{"compound": "RuScNOF6", "space_group": "Aea2, no. 41", "method": "optB86b-vdW", "net magnetic moment [μB/atom]": 0.00}